Calculated properties

PET-OMat-S (machine-learned potential) gives the (010) surface of Ta5Sn (Cmmm) (20.5 Å film) a γ<sub>surf</sub> of 2.81 J/m^2.
r²SCAN predicts that the neutral Pt vacancy (site 1 of 4) in tetragonal Pt<sub>9</sub>Cu<sub>2</sub>Ga (P4/mmm, no. 123) (48-atom cell) has an average outward movement of the atoms coordinating the defect site of -0.075 angstrom and a largest atomic shift in the host crystal of 0.079 angstrom.
GGA-PBEsol gives rhombohedral Al<sub>2</sub>B<sub>2</sub>P<sub>3</sub>Sb (R3m, no. 160) a heat of formation of -0.13 eV per atom.
GGA-PBEsol predicts that Ti at the Zr position (site 1 of 2) in tetragonal Zr<sub>2</sub>InAl (I-4m2, no. 119) (1 in 18) has a near-Fermi-level density of states (DOS, window half-width ≈ 0.4 eV) of 0.645 states/eV per atom.
OFR2 gives orthorhombic RuSnPb (Ima2, no. 46) a near-Fermi-level density of states (DOS, window half-width ≈ 0.4 eV) of 0.746 states/eV per atom and a mixing energy relative to RuSn<sub>2</sub> and RuPb<sub>2</sub> in the I4/mcm structure of 17.39 meV/atom.
r²SCAN gives hexagonal TaSn<sub>2</sub> (P6<sub>4</sub>22, no. 181) a calculated E<sub>gap</sub> of 0.00 eV.
GGA-PBEsol predicts that Pt at the Sn position in stannite-type copper cadmium tin sulphide (1 in 5) has a substitution energy E<sub>sub</sub> of 1.67 eV.
WC predicts that tetragonal Y<sub>4</sub>InSe<sub>2</sub>S (I4/mmm, no. 139) has a near-Fermi-level density of states (DOS, window half-width ≈ 0.4 eV) of 0.309 states/eV per atom.
GGA-PBEsol gives monoclinic EuGa (C2/m, no. 12) (remark: without LO-TO splitting) a highest phonon wavenumber at q = 0 (without LO–TO splitting) of 160 cm-1.
HSE gives the neutral Ba vacancy (site 1 of 2) in trigonal Ba<sub>3</sub>YSb<sub>2</sub>O<sub>9</sub> (P-3m1, no. 164) (30-atom cell, from the pure elements) (remark: doubtful: it includes the strain energy of another functional's geometry) an energy of formation of 4.58 eV.
GGA-PBEsol predicts that hexagonal SrAs<sub>2</sub>O<sub>6</sub> (P6<sub>3</sub>/mcm, no. 193) has an atomic volume of 12.5 A^3/atom.
PET-OMat-S (machine-learned potential) gives the (100) surface of tetragonal MgCu<sub>2</sub>SiSe<sub>4</sub> (I-42m, no. 121) (14.2 Å film) a γ<sub>surf</sub> of 0.66 J/m^2.
r²SCAN gives Pb at the Al position (site 2 of 4) in orthorhombic TiWPt<sub>2</sub>Al<sub>4</sub> (Pmm2, no. 25) (1 in 16) a substitution energy E<sub>sub</sub> of 2.69 eV.
PET-OMat-S (machine-learned potential) predicts that tetragonal Sc<sub>2</sub>FeAl<sub>4</sub>Ge<sub>2</sub> (I4/mmm, no. 139) has a G<sub>VRH</sub> of 58.68 GPa, a Young's modulus (Voigt–Reuss–Hill average) of 145.0 GPa, an elastic stiffness coefficient c<sub>11</sub> of 170.5 GPa, an elastic stiffness coefficient c<sub>12</sub> of 44.46 GPa, an elastic stiffness coefficient c<sub>13</sub> of 52.29 GPa and an elastic stiffness coefficient c<sub>33</sub> of 184.2 GPa.
r2SCAN+SOC gives Nb at the Cu position in L12 AuCu<sub>3</sub> (1 in 24) a near-Fermi-level density of states (DOS, window half-width ≈ 0.4 eV) of 0.385 states/eV per atom.
r2SCAN+rVV10 gives O substituting for N in Ti4InBiN2 (P-6m2) (1 in 8) a near-Fermi-level density of states (DOS, window half-width ≈ 0.4 eV) of 0.602 states/eV per atom.